DFT results

formula  space group  case  theory  remark  result
SnPtS4  -  sheet, +2% in-plane biaxial strain  PET-OMat-S (machine-learned potential)  -  strain energy per atom 8.872 meV atom⁻¹; average in-plane stress σ2D (+ tensile, − compressive) 1.786 N/m
Li2NbBiO6  R3  +1% biaxial strain in the (0001) plane  PBEsol  -  strain energy per atom 0.863 meV atom⁻¹; average of the two in-plane principal stresses (tension taken as positive) 1.605 GPa
Co4GeSi3  #146  [0001]–[11-20] shear strain: +3.6%  LDA  -  strain energy per atom 5.079 meV atom⁻¹; shear stress 4.200 GPa
Pt4Au3  #160  under uniaxial strain of +2% in the [0001] direction  EAM (force field)  -  strain energy per atom 2.935 meV atom⁻¹; uniaxial stress (tension positive) 2.738 GPa
NiPS3  #12  under uniaxial strain of +1% in the [100] direction  vdW-DF-cx  not the ground state; doubtful  strain energy per atom 0.534 meV atom⁻¹; uniaxial stress (tension positive) 1.208 GPa
rock-salt ZnO  Fm-3m  +0.5% biaxial strain in the (001) plane  PBE  -  strain energy per atom 0.363 meV atom⁻¹; average of the two in-plane principal stresses (tension taken as positive) 1.079 GPa
zinc-blende InSb  #216  under uniaxial strain of +1.6% in the [111] direction  CHGNet 0.3.0+D3(BJ) (machine-learned potential)  -  strain energy per atom -0.101 meV atom⁻¹; uniaxial stress (tension positive) -0.047 GPa
HgMgS2  #156  under uniaxial strain of -2% in the [0001] direction  BLYP  -  strain energy per atom 2.195 meV atom⁻¹; uniaxial stress (tension positive) -1.256 GPa
Ba2CaWO6  #87  -4.5% (110) biaxial strain  PET-OMAD-S (machine-learned potential)  -  strain energy per atom 55.10 meV atom⁻¹; average of the two in-plane principal stresses (tension taken as positive) -14.71 GPa
PdAu7  #65  under uniaxial strain of -2% in the [100] direction  WC  doubtful  strain energy per atom 1.028 meV atom⁻¹
FeB-type TiSi  #62  under uniaxial strain of -2.4% in the [100] direction  PET-OMat-S (machine-learned potential)  -  strain energy per atom 4.425 meV atom⁻¹; uniaxial stress (tension positive) -3.928 GPa
Ga2Al3NP4  Cm  -1.5% biaxial strain in the (100) plane, other dimensions held  PBEsol  -  strain energy per atom 6.292 meV atom⁻¹; average of the two in-plane principal stresses (tension taken as positive) -3.817 GPa
NaBH8O7  #2  +2% (001) biaxial strain  PBE+D3(BJ)  -  strain energy per atom 0.612 meV atom⁻¹; average of the two in-plane principal stresses (tension taken as positive) 0.941 GPa
hexagonal BN  -  +2.4% (0001) biaxial strain, out-of-plane dimension fixed  LDA  -  strain energy per atom 33.50 meV atom⁻¹; average of the two in-plane principal stresses (tension taken as positive) 24.20 GPa
MnFe2Co4Ni5  #47  under uniaxial strain of +1.2% in the [001] direction  MACE-MPA-0 (machine-learned potential)  -  strain energy per atom 0.710 meV atom⁻¹; uniaxial stress (tension positive) 1.721 GPa
RbLuSe2  #166  uniaxial strain ∥ [0001]: +3%, transverse dimensions constant  PBEsol  -  strain energy per atom 5.755 meV atom⁻¹; uniaxial stress (tension positive) 2.062 GPa